First-principles data

N substituting for O in Bi2O2S (space group I4/mmm) (1 in 10) was studied in LAK (remark: doubtful: it includes the strain energy of another functional's geometry), where its energy of substitution equals 4.4 eV.